Calculated properties

Compound & Symmetry & Case & Functional & r²SCAN adsorption energy of F [eV] \\
\hline
Zr5Al3N & P63/mcm, #193 & (10-10) face & DFT-r2SCAN & -2.342 \\
NiAs-type CuSn & - & (11-22) face & DFT-r2SCAN & -0.522 \\